Simulation summary

Sc2IrO6(01-11) [P321] by r²SCAN → surface energy 1.20 J m⁻²
ScZr2NbFe8(11-23) [R3m] by r²SCAN+rVV10 → surface energy 2.78 J m⁻²
VPdAu(013) [Imm2] by r²SCAN → surface energy 1.60 J m⁻²
Co3Ga(100) [P4/mmm] by r²SCAN → surface energy 2.07 J m⁻²
Sb2Se2S [R-3m], (0001) surface by r²SCAN+rVV10 → surface energy 0.16 J m⁻²
Sc2Co3Si(20-23) [P63/mmc], without spin polarization by GGA-PBEsol → surface energy 2.29 J m⁻²
Ni4Pd(231) [I4/m] by r²SCAN+rVV10 → surface energy 2.49 J m⁻²
V2Mn3C3(112) [C2/m] by r²SCAN → surface energy 1.55 J m⁻²
Sr2Cu2O5(101) [Pbam] by r²SCAN (remark: perhaps lowered by a distortion) → surface energy 1.09 J m⁻²
Ti2NbV(100) [Fm-3m] by r²SCAN → surface energy 1.92 J m⁻²
PbPdSe(110) [P213] by r²SCAN → surface energy 0.51 J m⁻²
CoBr2(101) [Pnma] by r²SCAN+rVV10 → surface energy 0.26 J m⁻²
KTiTe2(110) [Cm] by r²SCAN+rVV10 → surface energy 0.45 J m⁻²
SrTa2H7(100) [I41md] by r²SCAN → surface energy 0.42 J m⁻²
Fe3Ni24Ge5 [Pm-3m], (111) surface by r²SCAN → surface energy 1.91 J m⁻²
CdV2O6 [Pbcn], (110) surface by r²SCAN → surface energy 0.67 J m⁻²
Cs2MgAu4(111) [Pnma] by r²SCAN (remark: perhaps lowered by a distortion) → surface energy 0.31 J m⁻²
Co3Si5 [C2/m], (40-1) surface, no spin by r²SCAN → surface energy 1.63 J m⁻²
ZnIn2Sb2Te [P3m1], (0001) surface by r²SCAN+rVV10 → surface energy 0.19 J m⁻²
LiCaAs [P4/nmm], (111) surface by r²SCAN → surface energy 0.76 J m⁻²
C12N [R-3], (0001) surface by r²SCAN+rVV10 → surface energy 0.21 J m⁻²
As2TeS2(100) [Cmc21] by r²SCAN+rVV10 (remark: perhaps lowered by a distortion) → surface energy 0.30 J m⁻²
YMn2GaGe(105) [I4mm] by r²SCAN → surface energy 1.41 J m⁻²
BeMoO4(301) [I-4] by r²SCAN → surface energy 0.44 J m⁻²
YScO2(01-18) [R-3m] by r²SCAN → surface energy 0.94 J m⁻²
K2Sn2Se3 [Pmmn], (021) surface by r²SCAN+rVV10 (remark: perhaps lowered by a distortion) → surface energy 0.20 J m⁻²
TaCuSi [Pnma], (001) surface by r²SCAN → surface energy 2.48 J m⁻²
CrV2O7(100) [I-4m2] by r²SCAN (remark: perhaps lowered by a distortion) → surface energy 0.27 J m⁻²
K5SiP3(10-1) [P21/c] by r²SCAN → surface energy 0.24 J m⁻²
BiInO3 [C2/c], (31-1) surface by r²SCAN → surface energy 0.93 J m⁻²
Rb4MnCl6 [R-3c], (12-32) surface by r²SCAN+U+rVV10 → surface energy 0.31 J m⁻²
Na2SiH6(10-12) [P-3m1] by r²SCAN → surface energy 0.24 J m⁻²